{"formula": "monoclinic Ga₂HgS₂Se₂", "sg": "No. 5", "case": "+3% shear strain between [100] and [010]", "xc": "HSE06 hybrid DFT", "calculated smallest direct gap [eV]": 2.139}
{"formula": "monoclinic LaSi₄Ge", "sg": "No. 8", "xc": "DFT (PBEsol)", "density of states N(E) averaged over approximately E_F ± 0.4 eV [states/eV per atom]": 0.457, "G_VRH [GPa]": 46.33, "Hill-averaged Young's modulus [GPa]": 118.0, "highest Γ-point phonon frequency of the simulation cell [cm-1]": 386.6, "excess enthalpy over a mechanical mixture of Immm LaGe₅ and Immm LaSi₅ [meV/atom]": 17.04, "Poisson's ratio (Hill)": 0.274}